DFT results

At the DFT-r2SCAN level, an O atom (bonded to 3 Ga; 2.68 Å from the defect) at interstitial H (charge -1; as a hydroxyl; nearest metals Ga at 2.4 Å, Ga at 2.5 Å, Ga at 2.5 Å, Ga at 2.7 Å and Ga at 2.8 Å) in indium gallium oxide (amorphous, 1 In per 5 Ga) (remark: such values missed their lab check; a learned potential made the glass; metals trap two of the electrons, and in HSE06 such forms are almost never as stable as charge +1) shows a quadrupole coupling C_Q of ¹⁷O of 6.51 MHz and a field-gradient asymmetry η of 0.44.
At the LAK on r2SCAN geometries level, an O atom (bonded to 2 Ga and 1 Zn; 3.30 Å from the defect) at interstitial H (charge -1; as a hydroxyl; nearest metals Ga at 2.3 Å, Zn at 2.5 Å, Ga at 2.5 Å, Ga at 2.8 Å and Zn at 3.0 Å) in amorphous In-Ga-Zn oxide (In:Ga:Zn = 1:1:2) (remark: such values missed their lab check; a learned potential made the glass; metals trap two of the electrons, and in HSE06 such forms are almost never as stable as charge +1; includes a lasting rearrangement of the glass) shows a quadrupole coupling C_Q of ¹⁷O of 4.76 MHz.
According to DFT-r2SCAN, an O atom (bonded to 4 Zn at 1.93 to 2.09 Å) in indium zinc oxide (amorphous, 1 In per 5 Zn) (undefected host, quenched structure no. 5) (remark: such values missed their lab check; a learned potential made the glass) has a quadrupole coupling C_Q of ¹⁷O of -2.52 MHz and a field-gradient asymmetry η of 0.46.
According to LAK on r2SCAN geometries, an O atom (bonded to 3 In; 3.03 Å from the defect) at an O vacancy holding one H (charge +1; as H on metal; the missing O was bonded to 4 In; nearest metals In at 2.0 Å, In at 2.2 Å, In at 2.3 Å, In at 2.6 Å and In at 3.6 Å) in indium gallium oxide (amorphous, 2 In per 1 Ga) (remark: such values missed their lab check; a learned potential made the glass) has a quadrupole coupling C_Q of ¹⁷O of 5.05 MHz.
According to LAK on r2SCAN geometries, an O atom (bonded to 3 In; to 4 In without the defect; 3.56 Å from the defect) at interstitial H (charge -1; as a hydroxyl; nearest metals In at 2.5 Å, In at 2.6 Å, In at 2.8 Å, In at 2.9 Å and In at 3.3 Å) in amorphous form of In2O3 (remark: such values missed their lab check; a learned potential made the glass; it may ionize in a larger cell; metals trap two of the electrons, and in HSE06 such forms are almost never as stable as charge +1) has a quadrupole coupling C_Q of ¹⁷O of 3.17 MHz.
At the DFT-r2SCAN level, an O atom (bonded to 2 In and 1 Ga; to 2 In, 1 Ga and 1 Zn without the defect; 3.70 Å from the defect) at an O vacancy (charge +2; the missing O was bonded to 1 In and 2 Ga; nearest metals Ga at 2.0 Å, In at 2.1 Å, In at 2.8 Å, Ga at 3.0 Å and Ga at 3.1 Å) in melt-quenched amorphous InGaZnO4 (quench rate 270 K/ps) (remark: such values missed their lab check; a learned potential made the glass) shows a quadrupole coupling C_Q of ¹⁷O of 4.64 MHz and a field-gradient asymmetry η of 0.47.
At the DFT-r2SCAN level, an O atom (bonded to 4 In; 3.63 Å from the defect) at an O vacancy holding one H (charge +1; as H on metal; the missing O was bonded to 3 In and 1 Ga; nearest metals Ga at 2.0 Å, In at 2.1 Å, In at 2.2 Å, In at 2.4 Å and In at 3.6 Å) in indium gallium oxide (amorphous, 3 In per 1 Ga) (remark: such values missed their lab check; a learned potential made the glass) shows a quadrupole coupling C_Q of ¹⁷O of 2.67 MHz and a field-gradient asymmetry η of 0.79.
According to DFT-r2SCAN, an O atom (bonded to 3 In and 1 Zn; 3.94 Å from the defect) at interstitial H (charge -1; as H on metal; nearest metals In at 1.9 Å, In at 1.9 Å, In at 3.1 Å, In at 3.3 Å and Zn at 3.4 Å) in indium zinc oxide (amorphous, 5 In per 1 Zn) (remark: such values missed their lab check; a learned potential made the glass; usually not the lowest form at this charge) has a quadrupole coupling C_Q of ¹⁷O of 1.92 MHz and a field-gradient asymmetry η of 0.66.
At the HSE06 on r2SCAN geometries level, an O atom (bonded to 2 Ga and 1 Zn; 3.41 Å from the defect) at an O vacancy (charge +2; the missing O was bonded to 1 Ga and 2 Zn; nearest metals Zn at 1.9 Å, Ga at 2.2 Å, Zn at 2.6 Å, Ga at 3.2 Å and Ga at 3.9 Å) in gallium zinc oxide (amorphous, 1 Ga per 2 Zn) (remark: such values missed their lab check; a learned potential made the glass; includes a lasting rearrangement of the glass) shows a quadrupole coupling C_Q of ¹⁷O of 5.04 MHz.
At the HSE06 on r2SCAN geometries level, an O atom (bonded to 2 In and 2 Zn at 1.97 to 2.37 Å) in amorphous In-Ga-Zn-O (In:Ga:Zn = 1:3:6) (undefected host, quenched structure no. 6) (remark: such values missed their lab check; a learned potential made the glass) shows a quadrupole coupling C_Q of ¹⁷O of -1.82 MHz.
At the DFT-r2SCAN level, an O atom (bonded to 2 Ga and 2 Zn at 1.81 to 2.20 Å) in amorphous In-Ga-Zn-O (In:Ga:Zn = 2:1:3) (undefected host, quenched structure no. 4) (remark: such values missed their lab check; a learned potential made the glass) shows a quadrupole coupling C_Q of ¹⁷O of 3.72 MHz and a field-gradient asymmetry η of 0.58.
According to LAK on r2SCAN geometries, an O atom (neighbours Ga at 1.95 Å (which has 4 O), In at 2.09 Å (4 O), In at 2.26 Å (5 O), In at 2.43 Å (6 O); 2.96 Å from the defect) at an O vacancy holding one H (charge +1; as H on metal; the missing O was bonded to 2 In and 2 Ga; nearest metals Ga at 1.9 Å, In at 2.3 Å, Ga at 2.5 Å, In at 2.8 Å and Ga at 3.6 Å) in amorphous In-Ga-Zn oxide (In:Ga:Zn = 2:3:1) (remark: such values missed their lab check; a learned potential made the glass) has a quadrupole coupling C_Q of ¹⁷O of 3.09 MHz and a field-gradient asymmetry η of 0.66.